DFT results

Crystal, Space group, System, Functional, Remark, Result
TiAu4, I4/m, "+3% uniaxial strain along [110], other dimensions held", HSE06, -, DOS within ~0.2 eV of E_F 0.322 states/eV per atom; strain energy 8.735 meV per atom; uniaxial stress σ (positive in tension) 5.296 GPa
monoclinic BiCdIn3, No. 11, -, LDA, doubtful, DOS within ~0.2 eV of E_F 0.435 states/eV per atom
rhombohedral CoIr2Zr4, No. 166, +2% biaxial strain in the (0001) plane, r2SCAN, -, DOS within ~0.2 eV of E_F 0.520 states/eV per atom; electron spin polarization in an energy window around E_F 29.04 %; maximum local spin moment 1.524 μ_B
cubic PdRuSb, No. 216, -, LDA, -, DOS within ~0.2 eV of E_F 0.577 states/eV per atom; mean Fermi speed 5.230 10⁵ m/s
trigonal Cs2I6Mo, No. 164, -, PBEsol, -, DOS within ~0.2 eV of E_F 0.515 states/eV per atom; electron spin polarization in an energy window around E_F 99.98 %; VRH shear modulus G 4.87 GPa; VRH-averaged elastic modulus E 12.86 GPa; C11 25.14 GPa; C12 10.52 GPa
Sc3Sn3Si2, P-62m, -, LDA, -, DOS within ~0.2 eV of E_F 0.589 states/eV per atom
SnTiMoS6, P3m1, -, r²SCAN+rVV10, -, DOS within ~0.2 eV of E_F 0.222 states/eV per atom
cubic CoRh7, No. 225, -, optB86b-vdW, not the ground state, DOS within ~0.2 eV of E_F 1.399 states/eV per atom; electron spin polarization in an energy window around E_F 3.70 %; maximum local spin moment 1.876 μ_B
tetragonal Nb4Rh5V, No. 123, +1.5% biaxial strain in the (001) plane, BEEF-vdW, -, DOS within ~0.2 eV of E_F 0.962 states/eV per atom
TaS2, -, "sheet, +2.4% uniaxial strain in its plane, at right angles to a shortest lattice vector", r2SCAN, -, DOS within ~0.2 eV of E_F 0.783 states/eV per atom; strain energy 6.403 meV per atom; uniaxial stress (tension positive) 2.668 N/m
Sr2Ag2PSb, P-6m2, -, PBEsol, "doubtful: the average over energy may be far from the value at the Fermi level itself, and can even change the other way", DOS within ~0.2 eV of E_F 0.070 states/eV per atom
trigonal Co2PdPtSn2, No. 156, on the lattice of PdCo2PtGe2, LDA, -, DOS within ~0.2 eV of E_F 0.602 states/eV per atom
tetragonal Co4MoTi5, No. 123, +0.75% biaxial strain in the (001) plane, r2SCAN, -, DOS within ~0.2 eV of E_F 0.980 states/eV per atom; strain energy 1.327 meV per atom; mean in-plane normal stress in the tension-positive convention 2.740 GPa
orthorhombic Co3NiPd4, No. 25, +1% uniaxial strain along [010], HSE06, -, DOS within ~0.2 eV of E_F 0.382 states/eV per atom; electron spin polarization in an energy window around E_F -46.85 %; maximum local spin moment 2.439 μ_B
tetragonal ordered TaW0.8Mo0.2, No. 123, "+3% uniaxial strain along [110], other dimensions held", r²SCAN+SOC, -, DOS within ~0.2 eV of E_F 0.717 states/eV per atom
rhombohedral Ag3Sr, No. 166, -, HSE06, -, DOS within ~0.2 eV of E_F 0.316 states/eV per atom; mean Fermi speed 9.491 10⁵ m/s
orthorhombic Cu2FePd4Pt2, No. 44, -, LDA, -, DOS within ~0.2 eV of E_F 0.676 states/eV per atom; electron spin polarization in an energy window around E_F -15.50 %; maximum local spin moment 3.039 μ_B
orthorhombic CGe5Si4, No. 44, -, optPBE-vdW, -, DOS within ~0.2 eV of E_F 0.055 states/eV per atom
orthorhombic Ca2CoRuSn4, No. 38, "+1.5% biaxial strain in the (001) plane, other dimensions held", HSE06, -, DOS within ~0.2 eV of E_F 0.419 states/eV per atom; strain energy 6.032 meV per atom; mean in-plane normal stress in the tension-positive convention 2.910 GPa
monoclinic PdTaTe4, No. 8, "+1% biaxial strain in the (100) plane, other dimensions held", rev-vdW-DF2, -, DOS within ~0.2 eV of E_F 0.554 states/eV per atom; strain energy 1.994 meV per atom; mean in-plane normal stress in the tension-positive convention 1.197 GPa
orthorhombic GeHf3O, No. 63, "+2.4% uniaxial strain along [100], other dimensions held", mBEEF, -, DOS within ~0.2 eV of E_F 0.306 states/eV per atom
cubic Hf3NNb, No. 221, -, WC, -, DOS within ~0.2 eV of E_F 0.551 states/eV per atom
VIrRhCo, Pmmm, -, v2-sregTM, -, DOS within ~0.2 eV of E_F 0.558 states/eV per atom; mean Fermi speed 4.268 10⁵ m/s
tetragonal Co5P2Y2, No. 123, -1.5% biaxial strain in the (001) plane, PBEsol+SOC, -, DOS within ~0.2 eV of E_F 0.649 states/eV per atom; maximum local spin moment 0.325 μ_B; maximum absolute local orbital moment 0.023 μ_B